Calculated properties

## ditantalum nitride (P-31m, No. 162), dissolved Zn, element-rich limits at μi = μi(pure element) or where a vacancy formation energy reaches zero, other compounds neglected
optB86b-vdW on r²SCAN geometries results
remark: the same calculation in r2SCAN missed its lab check
Q (V_Ta mechanism, equilibrium, Ta-rich, from the most stable site): 5.97 eV
equilibrium Ea for Ta-vacancy-assisted diffusion from the ground-state site, N-rich: 4.42 eV

## bare rutile SnO2(110), ordered monolayer of the alcohol C8H18O (R-OH → RO* + H*, R = octyl, H* on a surface anion), 2.33 molecules per nm², 1 per cell
rev-vdW-DF2 results
remark: this kind of calculation missed its lab check; sensitive to the slab's thickness
monolayer thickness d between the uppermost atoms of the uncoated substrate and of the molecules, neglecting H: 4.9 Å

## scandium trialuminide (Pm-3m, No. 221), point defect Bi(Sc)
r2SCAN meta-GGA results
remark: not checked against measurements
heat of solution of bismuth (references: bulk Bi and bulk Sc): 5.09 eV

## amorphous In-Ga-Zn-O (In:Ga:Zn = 2:3:1), In atom (with a share of the trapped electrons; neighbours O at 2.10, 2.12 and 2.15 Å; nearest metal In at 2.72 Å; 2.02 Å from the defect) at an O vacancy (charge 0; the missing O was bonded to 3 In; nearest metals In at 1.8 Å, In at 2.0 Å, In at 2.5 Å, Zn at 3.4 Å and Ga at 3.5 Å)
r²SCAN ΔSCF results
remark: not checked against measurements; a learned potential made the glass
In 3d chemical shift in binding energy, referenced to the average of all In sites in the defect-free film: -0.24 eV